Crystal	Space group	Method	Result
Sr<sub>2</sub>RhPd<sub>3</sub>Sb<sub>4</sub> (strontium rhodium palladium antimonide)	P-4m2, tetragonal	DFT (r2SCAN)	λ<sub>dip</sub> (reflectance) 460 nm; reflectance at the dip 31 %
HoRh2B2C	I4/mmm	DFT (r2SCAN)	electronic density of states at the Fermi level N(E<sub>F</sub>) 0.33 per eV per atom
Ca-Pd-In compound CaPd<sub>6</sub>In	P-6m2, hexagonal	DFT (r2SCAN)	E<sub>form</sub> -0.5 eV per atom
AgB<sub>2</sub>S<sub>4</sub>O<sub>16</sub>	P-1, triclinic	r2SCAN shifted to the HSE06 gap	calculated energy difference ΔE (absorption onset minus band gap) 0.21 eV; optical absorption edge at 10 μm⁻¹ (direct transitions only) 3.09 eV; direct absorption coefficient at 589 nm 0.00 per μm; ideal solar conversion efficiency of a 0.5 micron thick PV cell without phonon-assisted absorption 9.0 %
SrRhO3	I4/mcm	DFT (r2SCAN)	net magnetization 0.20 T; spin polarisation at the Fermi level -94 %
Ra<sub>4</sub>CaMn<sub>2</sub>MoO<sub>12</sub>	R3m, rhombohedral	r2SCAN+U shifted to the HSE06 gap	optical absorption edge at 1 μm⁻¹ (direct transitions only) 3.40 eV; calculated energy difference ΔE (absorption onset minus band gap) 0.06 eV; optical absorption edge at 10 μm⁻¹ (direct transitions only) 3.91 eV; direct absorption coefficient at 589 nm 0.00 per μm; ideal solar conversion efficiency of a 0.5 micron thick PV cell without phonon-assisted absorption 1.7 %
Ni<sub>3</sub>CoF<sub>8</sub> (nickel cobalt fluoride)	C222, orthorhombic	r2SCAN+U	NN Ni–F separation 2.00 Å; NN Co–F separation 2.04 Å
KLiReBr<sub>6</sub> (potassium lithium rhenium bromide)	P-31c, trigonal	r2SCAN+rVV10	V/N 31 Å3/atom